tetragonal Sc2FeZn4Ge2 (space group I4/mmm), FM state by DFT-HSE06 (remark: doubtful: it includes the strain energy of another functional's geometry) -> formation energy per atom -0.4 eV per atom